First-principles data

AlN [P6_3mc], WZ, (10-10)[0001] shear loading, other σ_ij = 0 by r2SCAN meta-GGA (remark: past the first instability in r2SCAN) -> shear stress (true) at 28% applied shear strain 29.9 GPa, shear stress (true) at 31.5% applied shear strain 30.5 GPa, shear stress (true) at 32.4% applied shear strain 30.4 GPa, shear stress (true) at 33.2% applied shear strain 28.3 GPa
Ge [Fd-3m], in shear on (001) along [110], other stresses relaxed by DFT (PBEsol) -> shear stress (true) at 21% applied shear strain 8.89 GPa, shear stress (true) at 24.5% applied shear strain 9.13 GPa, shear stress (true) at 26.2% applied shear strain 9.01 GPa, shear stress (true) at 28% applied shear strain 8.49 GPa
Si [Fd-3m], ordered alloy formed by replacing 1 out of every 16 Si atoms with Al, neutral Si15Al supercell, space group F-43m, (111)[11-2] shear, all other stress components relaxed by r2SCAN meta-GGA -> shear stress (true) at 1.4% applied shear strain 0.54 GPa, shear stress (true) at 3.5% applied shear strain 1.35 GPa, shear stress (true) at 7% applied shear strain 2.79 GPa, shear stress (true) at 10.5% applied shear strain 4.19 GPa, shear stress (true) at 14% applied shear strain 5.48 GPa, shear stress (true) at 17.5% applied shear strain 6.51 GPa